A rhodium-for-aluminum substitution (Rh_Al) in copper aluminium ditelluride in I-42d, tetragonal (1 in every 8 substituted) was studied in r2SCAN (remark: doubtful), where its substitution energy E_sub equals 1.62 eV.